DFT results

According to GFN1-xTB (tight binding), In5AlP4As2 (space group P3m1) (-3% biaxial strain in the (0001) plane, other dimensions held) has an energy difference ΔE with respect to the unstrained lattice of 22.80 meV per atom and an average in-plane normal stress (+ tensile, − compressive) of -5.018 GPa.